Calculated properties

ordered Sn0.75Ge0.25Se2 [No. 10], freestanding sheet, 1 layer; r²SCAN+D3(BJ); electron affinity χ: 5.45 eV